| Compound | Symmetry | System | Theory | Average C–C bond length over 3 bonds to the defect C [Å] | Mean O–Si distance (defect O to 3 Si neighbours) [Å] |
|---|---|---|---|---|---|
| 3C-SiC | F-43m | C on Si's site next to O on C's site, 3C polytype, charge +1, C3v symmetry | RPBE at r2SCAN's lattice | 1.558 | 1.849 |